{"compound": "monoclinic (P21/c) Hf0.5Zr0.5O2 with Se on 3.12% of the anion sites", "system": "unstressed, disorder represented by a single Hf16Zr16O62Se2 quasirandom cell", "method": "r2SCAN+rVV10", "εr^S (static, mean)": 20.2, "lowest eigenvalue of the clamped static dielectric tensor": 16.4, "ε2^S (static, ε1^S ≤ ε2^S ≤ ε3^S, principal values)": 21.4, "largest principal static dielectric constant at fixed strain": 22.7}